Crystal	Space group	System	Method	Remark	Result
the gas-phase dissociative electron attachment e⁻ + CH2SiH3 → SiH3 + CH2⁻	-	parent molecule: silylmethyl radical	B2GP-PLYP-D3(BJ)//ωB97X-D3(BJ)	not checked against measurements	thermodynamic threshold energy at 0 K 3.57 eV
gaseous GaMe2(NHMe)	-	name: dimethyl(methylamido)gallium	CCSD(T)//ωB97X-D3(BJ)	not checked against measurements	AIE 8.02 eV
amorphous In-Ga-Zn oxide (In:Ga:Zn = 1:2:1)	-	O atom (of a hydroxyl; neighbours Ga at 1.85 Å (which has 4 O), In at 2.11 Å (6 O); H at 1.003 Å; 1.0 Å from the defect) at interstitial H (charge +1; as a hydroxyl; nearest metals Ga at 2.5 Å, Ga at 2.5 Å, In at 2.6 Å, Ga at 2.9 Å and Ga at 3.3 Å), 1 eV broadening, energy scale calibrated to ZnO's measured peak	LAK with a full core hole on r2SCAN geometries	such values missed their lab check; a learned potential made the glass	O K-edge absorption onset at a cross section of 0.25 Mb 533.63 eV; O K-edge absorption centroid position in the 528–548 eV window 540.03 eV; oxygen K-edge absorption peak energy (1st of 3 peaks) 534.9 eV; O K-edge absorption peak energy (2nd of 3 peaks) 539.6 eV; position of the 3rd of 3 oxygen K-edge X-ray absorption peaks 544.3 eV
aqueous [Ga(C6H5O3)(H2O)4]²⁺	-	octahedral, singlet, ligand bound by 1 carbonyl O and 1 phenolic O; ligand, in any protonation state: maltolate	ωB97M-V/SMD//B3LYP-D4 with no outer waters	-	Wiberg bond order from Ga to the ligand's phenolic O 0.52; Wiberg bond order from Ga to the ligand's carbonyl O 0.45; lowest Ga–OH2 Wiberg bond index 0.36; maximum gallium–water bond order (Wiberg) 0.38
SiOCH, modeled as methylated amorphous SiO2 with 2.8 Si-CH3 and 1.4 OH per nm²	-	TiBr4 adsorbed on a full inhibitor layer of (dimethylamino)trimethylsilane (bound by SiMe3(NMe2) + H* → SiC3H9* + C2H7N; 0.7 per nm²), 1.45 nm² slab cell, gas phase at 10 Pa	transition-state theory on optB88-vdW//r2SCAN+rVV10	not checked against measurements; one patch of a glass that a learned potential made; the slab may have a lower form; with estimated vibrations	log10 θeq of the intact molecule at 400 °C, neglecting reactions -8.7
gas-phase dissociative electron attachment e⁻ + Ru(CO)3(NMe3) → Ru(CO)2(NMe3)⁻ + CO	-	-	B2GP-PLYP-D3(BJ)//ωB97X-D3(BJ)	not checked against measurements	thermodynamic threshold energy at 0 K 1.00 eV
WF6 adsorbed on the hydroxylated monoclinic HfO2 (-111) surface (2.3 terminal OH/nm² and 2.3 bridging OH/nm²)	-	molecular adsorption, coverage 0.76 nm⁻²	r2SCAN+rVV10	-	sum of the net atomic Bader charges over the adsorbate -0.52 e; vacuum level shift upon adsorption 0.53 eV
near-interface H_i at the Al0.25Ga0.75N(0001)/Al2O3 interface	-	depth 2.4 Å in amorphous Al2O3 from interface 1 (Ga-polar (0001) Al0.25Ga0.75N/a-Al2O3), q = +1: bonded to 1 O, q = -1: bonded to 3 Al	HSE06 hybrid DFT	one site in one model	spin-only total magnetic moment of the supercell, charge state 0 1 Bohr magnetons; net atomic charge on the H atom from IAO population analysis, charge state 0 0.07 e; Hirshfeld spin moment of the H atom carrying the most spin, charge state 0 0.39 Bohr magnetons
free-standing (111) slab of monoclinic (P21/c) Hf0.5Zr0.5O2 with 3 cation layers	-	alternating Hf/Zr layers, 4 substitution(s) of 2 F for one O per 49 Å² cell on each side	r2SCAN+rVV10	not checked against measurements	mean bond length of F bound to 3 cations (inside the film) 2.26 Å; mean Bader charge of F bound to 3 cations (inside the film) -0.80 e
the reaction cyclo[CH2CHCHCHCHCH]* → C6H6* + H* on Mo(321)	-	-	rev-vdW-DF2	this method missed its lab check	energy barrier for the surface reaction from the adsorbed initial state 0.21 eV
OH/H2O-terminated GaN(0001) (3:1, one ligand on every top Ga) after OH-to-Cl exchange at 5.7 sites/nm²	-	reaction OH(surface) + HCl(g) → Cl(surface) + H2O(g), 1.05 nm² supercell	rev-vdW-DF2//r2SCAN+rVV10	not checked against measurements; a rebuilt layer, which a real surface needn't reach; the polar slab has an unscreened field; the starting surface has a lower form	average ΔE of reaction over the coverage range from zero to the present coverage -0.42 eV; average ΔE of reaction over the coverage range from 2.9 per nm² to the present coverage -0.31 eV
polar orthorhombic (Pca21) HfO2 with In on 12.5% of the cation sites and Nb on 12.5% of the cation sites	-	stress-free, one quasi-random Hf24In4Nb4O64 cell	r2SCAN meta-GGA	not checked against measurements	theoretical energy gap (counting any defect levels) 3.5 eV
ZnInGaO4 (indium gallium zinc oxide)	R3m, #160	point defect Pt_In, ordered host, defect in charge state +1	r2SCAN meta-GGA	-	smallest eigenvalue of the on-site force-constant matrix of Pt 35.1 eV/Å²; intermediate principal on-site spring constant k_mid of platinum 43.2 eV/Å²; on-site force constant of Pt along the stiffest direction 43.2 eV/Å²
clean TiSi2(001) with the C54 structure	-	MoO2Cl2 adsorbed on a full inhibitor layer of ethanol (bound by EtOH → C2H5O* + H*; 5.1 per nm²), surface cell area 1.57 nm²	rev-vdW-DF2//r2SCAN+rVV10	not checked against measurements; it binds more strongly between the inhibitors; the slab has a lower form	adsorption energy for molecular (undissociated) adsorption, negative if favorable -0.54 eV
an O vacancy holding two H in amorphous In-Ga oxide (In:Ga = 1:5)	-	mean over sites	HSE06 hybrid DFT	a learned potential made the glass; not checked against measurements	reaction energy (eV/H) for vacancy filling from gaseous H2, empty q = 0, filled q = 0, Fermi level pinned at the CBM, negative = favorable 0.06 eV; reaction energy (eV/H) for vacancy filling from gaseous H2, empty q = +2, filled q = 0, Fermi level pinned at the CBM, negative = favorable -0.28 eV
zinc-blende aluminum arsenide	-	point defect P_Al, +2 charge state, 1 × 10²⁰ defects per cm³, at 300 K within the relaxation time approximation, excluding scattering by free carriers	r2SCAN + T-matrix and Boltzmann transport	this method missed its lab check on dopants that give free carriers; the defect's scattering is probably a little low	frequency below which phonons carry 50% of the heat 2.0 THz; cutoff phonon mean free path for 50% accumulation of κ_lat 370 nm
pristine IrO2 (110) facet	-	surface Ir atom (bonded to 5 O; 1.3 Å below the surface's top heavy atom; one of 6 alike)	RPBE ΔSCF on r2SCAN+rVV10 geometries	its lab check passed, but had no case like this; the thin slab distorts	Ir 4f7/2 BE shift from the substrate signal -0.62 eV
Ce-doped polar orthorhombic HfO2 (Pca2₁) with Ce on 6.25% of cation sites	-	(111) layer biaxially strained by +3%, one Hf30Ce2O64 quasirandom cell, no configurational averaging	r2SCAN+rVV10	not checked against measurements	cell parameter a 5.324 Å; unit-cell edge b 5.116 Å; c-axis lattice constant 5.123 Å
Cr/1T-SnS2 monolayer with one upper-face S monovacancy (one Cr atom, no substrate)	-	-	HSE06+rVV10 on r2SCAN+rVV10 geometries	the same calculation in r2SCAN+rVV10 missed its lab check; a lower state that displaces an atom of the sheet isn't counted	−ΔE_ads at the most stable site, relative to the free atom 3.61 eV; ΔE_min (ref. adatom on pristine sheet) -0.81 eV
the reaction RhCl(PF3)* → RhCl* + PF3* on Rh(111) precovered with 6.0 N per nm²	-	1.01 nm² cell	RPBE//rev-vdW-DF2	the layer has a lower arrangement that the search missed	energy barrier for the surface reaction from the adsorbed initial state 1.45 eV; coverage-induced shift of the transition-state energy from its clean-surface value, both relative to the gas phase 1.19 eV
gas-phase addition reaction of MoO2I2 with HCHO giving Mo(HCOO)(OH)I2	-	-	ωB97X-D3(BJ)	-	Hirshfeld atomic charge q(Mo) in the product 0.61 e; Hirshfeld atomic charge q(C) in the product 0.20 e
Al replacing In, plus added H, near the interface of an amorphous HfO2 layer on amorphous In3GaZn2O8	-	depth in a-In3GaZn2O8 = 3.3 Å, relative to interface 1	HISS	one site in one model; shallow levels aren't counted; includes a wider rearrangement of the stack; its depth differs with its charge	thermodynamically stable charge state with EF at the valence band maximum of amorphous In3GaZn2O8 3 e; defect charge state with the Fermi level at the conduction band edge of amorphous In3GaZn2O8 1 e
aqueous [Cu(C3H3NS)(H2O)3]⁺	-	tetrahedral, singlet, ligand bound by 1 ring N; ligand, in any protonation state: thiazole	ωB97M-V/SMD//B3LYP-D4 with 12 explicit outer waters	-	total intrinsic atomic orbital (IAO) charge on the outer waters 0.22 e
4H-silicon carbide	-	point defect Cr_Si, lowest-energy configuration for each charge state	DD-r2SCAN	not checked against measurements	lowest eigenvalue of the elastic dipole tensor in charge state +1, with the Fermi level at the VBM (positive for lattice expansion) -1.3 eV; intermediate principal value of the elastic dipole tensor (positive = expansive) for charge state +1, Fermi level at the VBM 2.7 eV; elastic dipole tensor, max. principal value (q = +1, EF at VBM, > 0 for expansion) 3.9 eV